classical Monte Carlo in a field (on HSE06's couplings and r2SCAN+U's moments) run on NiFe2TaO6 in P1 finished: volumetric ΔS_max magnitude (0–5 T) = 48 mJ/(cm³ K), maximum magnetic entropy change for a field change of 5 T = 6.9 J/(kg K)